Calculated properties

trigonal Hf8N7 (space group P-3m1) by r²SCAN → net magnetization 0.00 μ_B/atom